Nb2Fe3Zn [P6_3/mmc, hexagonal]
functional: r²SCAN + SOC
orbital magnetic moment of iron with spins along c: 0.049 Bohr magnetons
μ_orb of Fe (spins ∥ a): 0.048 Bohr magnetons

Cs3PbMn2Br9 [P-3m1, trigonal]
functional: r²SCAN + SOC
orbital magnetic moment of manganese with spins along c: 0.014 Bohr magnetons
μ_orb of Mn (spins ∥ a): 0.014 Bohr magnetons

ZrTi2Se4 [C2/m, monoclinic]
functional: r²SCAN + SOC
zirconium orbital moment m_orb for the [0.17 0 1] spin direction: -0.008 Bohr magnetons
titanium orbital moment m_orb for the [0.17 0 1] spin direction: -0.009 Bohr magnetons

CoIrGa2 [Fm-3m, cubic]
functional: r²SCAN + SOC
orbital magnetic moment of cobalt with spins along c: 0.005 Bohr magnetons
orbital magnetic moment of iridium with spins along c: 0.011 Bohr magnetons
μ_orb of Co (spins ∥ a): 0.040 Bohr magnetons
μ_orb of Ir (spins ∥ a): 0.013 Bohr magnetons